[LC-ωPBE-D3(BJ)/SMD//B3LYP-D4] reaction of the F⁻ anion with InF2(H2O)–OIn(OH)2(H2O) (model compound for In2O3) that cleaves the In–O linkage in water, 3 additional explicit water molecules, 1 M etchant, pathway in which the metal first binds the incoming group (remark: this method missed its lab check; includes the metal's uptake of water; the metal may hold too few waters; forms with a further bridge, which can be much lower, were left out): Gibbs energy of the reactant complex relative to the separated reactants (25 °C) = -48.8 kJ/mol, Gibbs energy of the product complex relative to the separated reactants (25 °C) = -31.2 kJ/mol
[LC-ωPBE-D3(BJ)/SMD//B3LYP-D4] Si-Si scission by F⁻(aq) (Si model cluster: Si(OH)3-SiH2SiH3), 3 additional explicit water molecules, 1 M etchant, associative mechanism (remark: this method missed its lab check): Gibbs energy of the reactant complex relative to the separated reactants (25 °C) = 15.9 kJ/mol, Gibbs energy of the first transition state relative to the separated reactants (Si-F forms, 25 °C) = 48.2 kJ/mol, Gibbs energy of the first intermediate relative to the separated reactants (adduct, 25 °C) = 28.0 kJ/mol, Gibbs energy of the second transition state relative to the separated reactants (Si-Si breaks, 25 °C) = 60.8 kJ/mol, Gibbs energy of the second intermediate relative to the separated reactants (with the bond broken and a new group on the center, 25 °C) = 37.8 kJ/mol, Gibbs energy of the third transition state relative to the separated reactants (H transfer, 25 °C) = 42.5 kJ/mol
[ωB97M-V/C-PCM//B3LYP-D4] aqueous reaction of HF with Si(OH)3–NH2 (a molecular model of silicon nitride) to cleave the Si–N linkage, 4 additional explicit water molecules, 1 M etchant, associative mechanism (remark: this method missed its lab check): Gibbs energy of the reactant complex relative to the separated reactants (25 °C) = 3.3 kJ/mol, Gibbs energy of the first transition state relative to the separated reactants (Si-F forms, 25 °C) = 14.4 kJ/mol, Gibbs energy of the intermediate relative to the separated reactants (adduct, 25 °C) = -41.3 kJ/mol, Gibbs energy of the second transition state relative to the separated reactants (Si-N breaks, 25 °C) = -28.5 kJ/mol, Gibbs energy of the product complex relative to the separated reactants (25 °C) = -42.5 kJ/mol
[LC-ωPBE-D3(BJ)/SMD//B3LYP-D4] reaction of the F⁻ anion with Sc(OH)2(H2O)–OSc(OH)2(H2O) (model compound for Sc2O3) that cleaves the Sc–O linkage in water, 3 additional explicit water molecules, 1 M etchant, pathway in which the metal first binds the incoming group (remark: this method missed its lab check; includes the metal's uptake of water; the metal may hold too few waters; forms with a further bridge, which can be much lower, were left out): Gibbs energy of the reactant complex relative to the separated reactants (25 °C) = -40.1 kJ/mol, Gibbs energy of the first transition state relative to the separated reactants (Sc-F forms, 25 °C) = -14.6 kJ/mol, Gibbs energy of the second transition state relative to the separated reactants (Sc-O breaks and H transfer, 25 °C) = -38.0 kJ/mol, Gibbs energy of the product complex relative to the separated reactants (25 °C) = -43.3 kJ/mol
[r2SCAN-D4/SMD//B3LYP-D4] Ge-Si bond breaking by HF2⁻(aq) in SiGe modeled as a GeH2F-SiH3 cluster, 3 additional explicit water molecules, 1 M etchant, associative mechanism (remark: this method missed its lab check): Gibbs energy of the reactant complex relative to the separated reactants (25 °C) = 12.7 kJ/mol, Gibbs energy of the first intermediate relative to the separated reactants (adduct, 25 °C) = 14.3 kJ/mol, Gibbs energy of the second intermediate relative to the separated reactants (with the bond broken and a new group on the center, 25 °C) = 145.2 kJ/mol, Gibbs energy of the product complex relative to the separated reactants (25 °C) = -14.2 kJ/mol
[ωB97M-V/C-PCM//B3LYP-D4] Si etch reaction in which OH⁻(aq) accompanied by N(CH3)4⁺(aq) cleaves the Si-Si bond of the model cluster SiH(OH)2-SiH3, with 3 extra water molecules treated explicitly, 1 mol L⁻¹ preassembled etchant, via an associative pathway (remark: this method missed its lab check): Gibbs energy of the reactant complex relative to the separated reactants (25 °C) = -32.3 kJ/mol, Gibbs energy of the first intermediate relative to the separated reactants (adduct, 25 °C) = -4.7 kJ/mol, Gibbs energy of the second transition state relative to the separated reactants (Si-Si breaks, 25 °C) = -1.9 kJ/mol, Gibbs energy of the second intermediate relative to the separated reactants (with the bond broken and a new group on the center, 25 °C) = -49.5 kJ/mol, Gibbs energy of the third transition state relative to the separated reactants (H transfer, 25 °C) = -40.5 kJ/mol, Gibbs energy of the product complex relative to the separated reactants (25 °C) = -139.5 kJ/mol
[ωB97M-V/SMD//B3LYP-D4] the aqueous cleavage of the Si-O bond of SiF3-OHf(OH)3 (a cluster model of a silicate of Hf) by HF with H3O⁺, 3 further explicit waters, etchant at 1 mol/L, its parts already together, associative path (remark: this method missed its lab check; includes the metal's uptake of water; the metal may hold too few waters; forms with a further bridge, which can be much lower, were left out): Gibbs energy of the reactant complex relative to the separated reactants (25 °C) = -84.1 kJ/mol, Gibbs energy of the first transition state relative to the separated reactants (Si-F forms, 25 °C) = -59.8 kJ/mol, Gibbs energy of the first intermediate relative to the separated reactants (adduct, 25 °C) = -96.4 kJ/mol, Gibbs energy of the second transition state relative to the separated reactants (2 H transfers, 25 °C) = -59.3 kJ/mol, Gibbs energy of the second intermediate relative to the separated reactants (adduct, 25 °C) = -72.4 kJ/mol, Gibbs energy of the third transition state relative to the separated reactants (Si-O forms, 25 °C) = -62.7 kJ/mol
[r2SCAN-D4/SMD//B3LYP-D4] the aqueous cleavage of the Al-N bond of Al(NH2)2(NH3)-NHAl(NH2)2(NH3) (a cluster model of AlN) by F⁻, 3 further explicit waters, etchant at 1 mol/L, a path on which the metal first binds the new group (remark: this method missed its lab check; includes the metal's uptake of water; the metal may hold too few waters; forms with a further bridge, which can be much lower, were left out): Gibbs energy of the reactant complex relative to the separated reactants (25 °C) = -129.3 kJ/mol, Gibbs energy of the first transition state relative to the separated reactants (Al-F forms, 25 °C) = -65.4 kJ/mol, Gibbs energy of the first intermediate relative to the separated reactants (with the bond whole and a new group other than water on the metal, 25 °C) = -127.9 kJ/mol, Gibbs energy of the second transition state relative to the separated reactants (H transfer, 25 °C) = -100.9 kJ/mol, Gibbs energy of the second intermediate relative to the separated reactants (with the bond whole and a new group other than water on the metal, 25 °C) = -111.9 kJ/mol, Gibbs energy of the third transition state relative to the separated reactants (Al-N breaks, 25 °C) = -89.3 kJ/mol
[ωB97M-V/C-PCM//B3LYP-D4] Si–N bond cleavage by H3PO4 together with H3O⁺ in the silicon nitride cluster model Si(OH)3-NHSiH3 in aqueous solution, with 3 extra water molecules treated explicitly, 1 mol L⁻¹ preassembled etchant, via an associative pathway (remark: this method missed its lab check): Gibbs energy of the reactant complex relative to the separated reactants (25 °C) = 14.0 kJ/mol, Gibbs energy of the first transition state relative to the separated reactants (Si-O forms, 25 °C) = 44.1 kJ/mol, Gibbs energy of the intermediate relative to the separated reactants (adduct, 25 °C) = 3.9 kJ/mol, Gibbs energy of the second transition state relative to the separated reactants (Si-N breaks, 25 °C) = 17.6 kJ/mol, Gibbs energy of the product complex relative to the separated reactants (25 °C) = -51.4 kJ/mol
[r2SCAN-D4/SMD//B3LYP-D4] the aqueous cleavage of the Si-O bond of Si(OH)2F-OSi(OH)3 (a cluster model of SiO2) by F⁻, 6 further explicit waters, etchant at 1 mol/L, associative path (remark: this method missed its lab check): Gibbs energy of the reactant complex relative to the separated reactants (25 °C) = -26.6 kJ/mol, Gibbs energy of the first transition state relative to the separated reactants (Si-F forms, 25 °C) = 2.8 kJ/mol, Gibbs energy of the intermediate relative to the separated reactants (adduct, 25 °C) = -23.1 kJ/mol, Gibbs energy of the second transition state relative to the separated reactants (Si-O breaks, 25 °C) = 31.0 kJ/mol, Gibbs energy of the product complex relative to the separated reactants (25 °C) = -14.9 kJ/mol
[PBE0-D3(BJ)/SMD//B3LYP-D4] Si–Si oxidation reaction between the ClO⁻ anion and the SiH(OH)2–SiH3 molecular cluster model of silicon in water, stepwise oxidation mechanism, 3 additional explicit waters, etchant concentration 1 mol/L (remark: this method missed its lab check): Gibbs energy of the reactant complex relative to the separated reactants (25 °C) = 4.6 kJ/mol, Gibbs energy of the first transition state relative to the separated reactants (Si-O forms, 25 °C) = 35.8 kJ/mol, Gibbs energy of the intermediate relative to the separated reactants (adduct, 25 °C) = 20.7 kJ/mol, Gibbs energy of the second transition state relative to the separated reactants (Si-O forms, Si-Si breaks and O-Cl breaks, 25 °C) = 29.5 kJ/mol, Gibbs energy of the product complex relative to the separated reactants (25 °C) = -503.7 kJ/mol
[ωB97M-V/SMD//B3LYP-D4] splitting of the Ge-Ge bond by aqueous F⁻ in the GeH2(GeH3)-GeH3 cluster representing germanium, explicit solvation by 6 extra waters, 1 molar etchant, direct channel, not via an adduct (remark: this method missed its lab check): Gibbs energy of the reactant complex relative to the separated reactants (25 °C) = 19.6 kJ/mol, Gibbs energy of the first intermediate relative to the separated reactants (with the bond broken and a new group on the center, 25 °C) = 129.1 kJ/mol, Gibbs energy of the second intermediate relative to the separated reactants (with the bond broken and a new group on the center, 25 °C) = 123.7 kJ/mol, Gibbs energy of the third transition state relative to the separated reactants (H transfer, 25 °C) = 145.6 kJ/mol, Gibbs energy of the product complex relative to the separated reactants (25 °C) = 50.0 kJ/mol